harmonic transition-state theory on r²SCAN+rVV10//rev-vdW-DF2 gives cyclo[C(CHCH$_3$)CHCHCHCH]* → cyclo[C(CHCH$_2$)CHCHCHCH]* + H* on Ir(111) (remark: the same calculation in rev-vdW-DF2 missed its lab check on barriers) a log10 k$_f$(200 °C) in s⁻¹ of 6.8, a log10 k$_f$(300 °C) in s⁻¹ of 7.9, a log10 k$_f$(400 °C) in s⁻¹ of 8.6, a lg(k$_{rev}$/s⁻¹) at 300 °C, site-normalised, unit coverages of 5.8 and a log10 of the reactive uptake coefficient per gas-surface collision at T = 300 °C of 0.0.